Within HSE, a neutral native nitrogen interstitial in CaHf3N4 in P63/mmc (supercell size: 48 atoms) is found to have a density of states within about 0.4 eV of the Fermi level of 0.176 states/eV per atom.
TaCoNi in I4mm was studied in GGA-PBEsol, where its elastic constant C12 equals 258.2 GPa, its elastic constant C13 equals 167.7 GPa, its elastic constant C33 equals 383.9 GPa, its elastic constant C44 equals 85.06 GPa, its largest spin moment on one atom equals 0.455 μB and its Poisson's ratio (Hill average) equals 0.389.
Within MACE-MPA-0 (machine-learned potential), Li2CdTl (110) in F-43m (thickness t = 7.1 Å) is found to have a surface energy of 0.52 J/m2.
Within r²SCAN+D3(BJ)-ATM, tantalum on the zirconium site in ZrPt2Se4Te2 in P3m1 (1/4 substitution) is found to have a density of states within about 0.4 eV of the Fermi level of 0.268 states/eV per atom.
Neutral molybdenum on the tantalum site in TaNb2W4Mo in Pmmm (supercell size: 32 atoms) was studied in r²SCAN, where its density of states within about 0.4 eV of the Fermi level equals 0.482 states/eV per atom.
Within r²SCAN, hafnium on the scandium site in ScCu5Sn2 in P4/mmm (1/4 substitution) is found to have a lattice constant a of 4.258 Å, a lattice constant c of 6.749 Å, a mean distance from the doped site to its 14 nearest neighbours of 2.947 Å and a change in volume per atom of -0.098 %.
Within r²SCAN+rVV10, the (110) surface of Nb8In in I4/mmm (13.9 Å film) is found to have a surface energy of 2.85 J/m2.
Zn3SSeTe in Imm2 was studied in rSCAN (remark: doubtful: it includes the strain energy of another functional's geometry), where its energy of formation equals -0.75 eV/atom.
Within GGA-PBEsol, Ba2NiF6 in P-3m1 is found to have a bulk modulus of 80 GPa.
Within sX-LDA, germanium on the indium site in a sheet of InSbO3 (1/6 substitution) is found to have an ionization energy of 3.52 eV.
Within r²SCAN, neutral carbon at an interstitial site in Ag5Pb2O6 in P-31m (supercell size: 26 atoms) is found to have a density of states within about 0.4 eV of the Fermi level of 0.114 states/eV per atom.
Neutral fluorine at an interstitial site in K2SiH6 (potassium hexahydridosilicate) in Fm-3m (supercell size: 36 atoms) was studied in r²SCAN, where its net spin moment of the cell equals 1 μB and its largest spin moment on one atom equals 0.118 μB.
The (110) face of Co2P2O7 (cobalt pyrophosphate) in C2/m (thickness t = 15.0 Å) was studied in r²SCAN (remark: doubtful: the cell isn't fully relaxed), where its ionization energy equals 6.24 eV.
A neutral vacancy on the sulfur sublattice (5-fold site) in K2CaSn2S4 in C2/m (27-atom supercell, elemental reference states) was studied in GGA-PBEsol, where its defect formation energy equals 2.59 eV.
Within r²SCAN, neutral tantalum on the cobalt site (8-fold site) in Sc3TaCo4 in P4/mmm (32-atom supercell, elemental reference states) is found to have a defect formation energy of 2.97 eV.
Within r²SCAN, Mg3TiNi4 in P4/mmm is found to have a density of states within about 0.2 eV of the Fermi level of 0.641 states/eV per atom.